Calculated properties

rhombohedral ScMn2Co9 (R-3m) | r2SCAN meta-GGA | avg. Bader charge (Sc): 1.61 e | avg. Bader charge (Mn): 0.62 e | avg. Bader charge (Co): -0.32 e